Simulation summary

- CoAl (space group Pm-3m), randomly placed Al atoms on Co sites, 6.1 per 100 lattice sites, or 12% of the Co sites, begun with parallel moments: DFT (PBEsol) typical distance from Co to the nearest Co 2.83 Å, typical distance from Co to the nearest Al 2.41 Å, typical distance from Al to the nearest Al 2.58 Å